Computed values

| Formula | Space group | Functional | Result |
|---|---|---|---|
| TaGaO4 | Pbcn | r²SCAN | stiffness coefficient c44 120 GPa; stiffness coefficient c55 199 GPa; stiffness coefficient c66 120 GPa |
| Co3Ho2Si5 | C2/c | r²SCAN | stiffness coefficient c46 -5.4 GPa |
| YLa4S5 | I4/m | r²SCAN | stiffness coefficient c16 31.3 GPa |
| (C6H4O2)(C6I2F4) | P-1 | r2SCAN+rVV10 | stiffness coefficient c44 9.1 GPa; stiffness coefficient c55 11.4 GPa; stiffness coefficient c66 5.6 GPa; stiffness coefficient c14 -5.3 GPa; stiffness coefficient c15 8.5 GPa; stiffness coefficient c16 -3.9 GPa |
| VMn3Ru4 | Pmmm | r²SCAN | stiffness coefficient c11 328 GPa; stiffness coefficient c12 163 GPa; stiffness coefficient c13 169 GPa; stiffness coefficient c22 379 GPa; stiffness coefficient c23 98.5 GPa; stiffness coefficient c33 377 GPa |
| Sr2BiCrO6 | C2/m | r2SCAN+U | stiffness coefficient c46 0.9 GPa |
| La4IrSe2S | P2/m | r2SCAN+rVV10 | stiffness coefficient c46 15.6 GPa |
| AlBa2Ge2 | C2/m | r²SCAN | stiffness coefficient c11 67.3 GPa; stiffness coefficient c12 23.7 GPa; stiffness coefficient c13 18.4 GPa; stiffness coefficient c22 69.2 GPa; stiffness coefficient c23 28.5 GPa; stiffness coefficient c33 71.9 GPa |